CaAlBiO [P63mc] by SOGGA11 => hole mass (harmonic mean over directions) 0.181 m_e
Ba3SSe2 [C2/c] by PBEsol => hole mass (harmonic mean over directions) 0.492 m_e, shear modulus (Hill average) 23.73 GPa, Young's modulus (Hill average) 59.92 GPa, Poisson's ratio (Hill average) 0.263, longitudinal speed of sound in a polycrystal 3.876 km/s
Ca3 F3 N1 [No. 11] by GLLB-SC (remark: doubtful) => hole mass (harmonic mean over directions) 3.036 m_e
Al5 As1 N2 P2 [No. 44] by r²SCAN (remark: doubtful) => hole mass (harmonic mean over directions) 0.494 m_e
Cs2 Ga2 Se1 Te3 [No. 5] by r²SCAN => hole mass (harmonic mean over directions) 0.733 m_e
Br1 Cl2 H1 Rb4 [No. 10] by vdW-DF-cx (remark: doubtful) => hole mass (harmonic mean over directions) 4.648 m_e
Br6 Ga1 Lu1 Rb2 [No. 148] by HSE06 (remark: doubtful) => hole mass (harmonic mean over directions) 0.897 m_e
Ag1 La1 Se3 Sr1 [No. 12] by r²SCAN => hole mass (harmonic mean over directions) 0.437 m_e
Ag2 S2 Se2 Si1 Zn1 [No. 42] by EV93 => hole mass (harmonic mean over directions) 0.789 m_e
Rb4 Se1 Te1 [No. 123] by mTASK (remark: doubtful) => hole mass (harmonic mean over directions) 3.937 m_e
Cd3 Li1 O4 Tl1 [No. 8] by LDA => hole mass (harmonic mean over directions) 0.936 m_e
Mg2 Se5 Zn3 [No. 119] by WC => hole mass (harmonic mean over directions) 0.402 m_e, shear modulus (Hill average) 19.10 GPa, Young's modulus (Hill average) 52.01 GPa, elastic constant C11 96.75 GPa, elastic constant C12 36.84 GPa
Ba2 Mg4 S1 Se5 [No. 5] by r²SCAN => hole mass (harmonic mean over directions) 0.453 m_e, highest zone-centre vibration of the computed cell 299.2 cm⁻¹, energy of mixing from BaMg2S3 and BaMg2Se3 in the Immm structure 0.526 meV/atom
Cs2 S4 Sn1 Th1 [No. 10] by r²SCAN (remark: doubtful) => hole mass (harmonic mean over directions) 0.497 m_e
barium aluminum tantalate (Ba₂AlTaO₆) [No. 123] by PBEsol (remark: doubtful) => hole mass (harmonic mean over directions) 1.396 m_e
AgLiIn2Se4 [I-4] by PBEsol+D3 => hole mass (harmonic mean over directions) 0.355 m_e
Pb2Hg2ZnS5 [I-4m2] by r²SCAN (remark: doubtful) => hole mass (harmonic mean over directions) 0.859 m_e
Cd2 S3 Se3 Zn4 [No. 156] by LDA => hole mass (harmonic mean over directions) 0.303 m_e
Ag1 Na2 O2 Rb1 [No. 58] by mBJ (remark: doubtful) => hole mass (harmonic mean over directions) 5.259 m_e
Br3 F2 Nb1 Rb2 Se1 [No. 42] by r²SCAN+D3(BJ)-ATM (remark: doubtful) => hole mass (harmonic mean over directions) 1.326 m_e
La1 N2 O1 Ta1 [No. 46] by SG4 => hole mass (harmonic mean over directions) 1.517 m_e
Cd1 Hg2 Te4 Zn1 [No. 25] by mBEEF (remark: doubtful: the gap is so narrow that the bands may be inverted) => hole mass (harmonic mean over directions) 0.058 m_e
Mg5SeTe4 [I-4m2] by PBEsol => hole mass (harmonic mean over directions) 0.457 m_e, shear modulus (Hill average) 12.11 GPa, Young's modulus (Hill average) 32.86 GPa, elastic constant C11 58.60 GPa, elastic constant C12 23.79 GPa
F4 Hg1 Mg1 [No. 123] by PBEsol (remark: doubtful) => hole mass (harmonic mean over directions) 2.610 m_e
Be1 Ca1 Se2 [No. 8] by r²SCAN (remark: doubtful) => hole mass (harmonic mean over directions) 1.229 m_e
Ba2Cu2STeSe [Cm] by HLE17 (remark: doubtful) => hole mass (harmonic mean over directions) 0.705 m_e
Cs1 K1 Li2 Te2 [No. 164] by TM => hole mass (harmonic mean over directions) 0.732 m_e
CaTlO6Br [P312] by PBEsol (remark: doubtful) => hole mass (harmonic mean over directions) 3.968 m_e
Ga1 Mg1 Sc1 Se2 Te2 [No. 5] by r²SCAN+rVV10 => hole mass (harmonic mean over directions) 0.828 m_e
Cd2 Pb1 Se4 Zn1 [No. 121] by HLE17 => hole mass (harmonic mean over directions) 0.810 m_e
F6 Sr1 Te1 [No. 225] by r²SCAN => hole mass (harmonic mean over directions) 1.231 m_e
Hf1 O8 P2 Sr1 [No. 12] by r²SCAN (remark: doubtful) => hole mass (harmonic mean over directions) 5.016 m_e